First-principles data

Compound  Symmetry  Functional  Average distance from the Pd site to its first coordination shell [Å]
Pd6InSn2  C2/m  PBEsol  2.833